DFT results

Formula & Symmetry & Case & Functional & Remark & Result & expt. \\
\hline
tetragonal MnFeCo$_{3}$Ni$_{3}$ & P$\bar{4}$m2 & under 12 GPa & LDA & - & density of states within about 0.2 eV of the Fermi level 1.365 states/eV per atom; spin polarisation near the Fermi level 24.31 %; largest spin moment on one atom 2.288 μB & - \\
trigonal B$_{3}$AlN$_{2}$P$_{2}$ & P3m1 & - & PBEsol & without LO-TO splitting & highest zone-center phonon 978 cm-1 & - \\
tetragonal PbSiGe$_{2}$ & P$\bar{4}$m2 & uniaxially strained by -3% along [110] & PBEsol & - & density of states within about 0.4 eV of the Fermi level 0.162 states/eV per atom; energy relative to the unstrained cell 4.335 meV/atom; uniaxial stress, positive in tension -1.651 GPa & - \\
ScPd & Pm-3m & - & PBE & - & computed band gap 0.00 eV & band gap 0 eV (CsCl type, a metal, no gap) \\
cubic ScRuGa$_{2}$ & Fm$\bar{3}$m & - & revPBE & - & volume 16.1 Å³/atom & - \\
CrMoN2 & P-3m1 & - & revTPSS & - & density of states within about 0.2 eV of the Fermi level 0.637 states/eV per atom; mean Fermi velocity 4.572 10⁵ m/s & - \\
BiSbSeTe2 & P21/m & +0.8% biaxial strain in the (010) plane & PBEsol+D3(BJ) & doubtful: the gap is so narrow that the bands may be crossed or inverted & computed band gap 0.06 eV & - \\
orthorhombic BaSrRu$_{2}$O$_{6}$ & Amm2 & +2.4% equibiaxial strain in (001) & revTPSS & - & density of states within about 0.2 eV of the Fermi level 0.587 states/eV per atom & - \\
InGaPAs & P3m1 & - & HSEsol & - & computed smallest direct gap 1.218 eV & - \\
orthorhombic Cs$_{2}$Tl$_{2}$Br$_{3}$Cl$_{3}$ & Fmm2 & uniaxial ε_[010] = +1.6%, ε$_{⊥}$ = 0 & r2SCAN+D4 & - & computed smallest direct gap 1.574 eV & - \\
MgBr2 & R-3m & - & PBE+D3(BJ) & - & shear modulus (Hill average) 11.27 GPa; Young's modulus (Hill average) 28.40 GPa; elastic constant C11 60.72 GPa; elastic constant C12 16.21 GPa; elastic constant C13 6.52 GPa & - \\
monoclinic ordered Zr$_{0.25}$Ti$_{0.75}$O$_{2}$ & Pm & - & PBEsol & - & volume 17.5 Å³/atom & - \\